First-principles data

G0W0@r²SCAN, before the exciton run on ordered Cs0.5Rb0.5Br in No. 166 finished: calculated band gap by G0W0, before the exciton = 7.29 eV
G0W0@r²SCAN, before the exciton run on YOBr in No. 166 finished: calculated band gap by G0W0, before the exciton = 6.23 eV
G0W0@r²SCAN, before the exciton run on NaAlSeCl2 in No. 46 finished: calculated band gap by G0W0, before the exciton = 5.89 eV
G0W0@r²SCAN, before the exciton run on Sc(SO4)Br in No. 129 finished: calculated band gap by G0W0, before the exciton = 6.89 eV
G0W0@r²SCAN, before the exciton run on Li3TaS4 in No. 31 finished: calculated band gap by G0W0, before the exciton = 4.75 eV
G0W0@r²SCAN, before the exciton run on SrHf(BO3)2 in No. 148 finished: calculated band gap by G0W0, before the exciton = 8.15 eV
G0W0@r²SCAN, before the exciton run on Na2SnO3 in C2/c finished: calculated band gap by G0W0, before the exciton = 5.37 eV
G0W0@r²SCAN, before the exciton run on Rb2O2 in No. 71 finished: calculated band gap by G0W0, before the exciton = 4.55 eV
G0W0@r²SCAN, before the exciton run on Rb2AgInBr6 in No. 87 finished: calculated band gap by G0W0, before the exciton = 2.27 eV